Q: What does r2SCAN+D3(BJ) give for C (I4/mmm, #139) (remark: doubtful: the cell is unstable against strain in DFT)?
A: The C11 is -176.0 GPa, the C12 is 704.7 GPa, the C13 is -0.26 GPa, the C33 is 65.57 GPa and the C44 is -4.14 GPa.

Task: estimate the LDA result for ScAl3N4 (P-43m).
Answer: bulk modulus B0 193 GPa

Task: estimate the GGA-PBEsol result for NiCoCaSi2 (P4_2/mmc, #131).
Answer: electronic density of states near the Fermi level (within about 0.2 eV) 0.701 states/eV per atom, Voigt–Reuss–Hill shear modulus 65.60 GPa, E_Hill 166.3 GPa, C11 204.8 GPa, C12 59.62 GPa and C13 87.00 GPa

Q: What does MACE-MPA-0 (machine-learned potential) give for In4K4As3P (P1, #1)?
A: The enthalpy of formation is -0.42 eV atom⁻¹.